Task: estimate the SevenNet-0 (machine-learned potential) result for the GaBN2 (11-20) surface (No. 156) (7.2 Å thin film).
Answer: γ_surf 0.44 J/m²

Q: What does rSCAN give for the (010) surface of Ga2Al3P4As (Imm2) (5.8 Å film)?
A: The E_vac − E_VBM is 5.79 eV.

Task: estimate the HISS result for the RhAsS (010) surface (No. 29) (5.8 Å thin film) (remark: doubtful: it includes the strain energy of another functional's geometry).
Answer: γ_surf 1.57 J/m²

Q: What does HSEsol give for AgBS2 (No. 15)?
A: The calculated minimum direct band gap is 2.877 eV.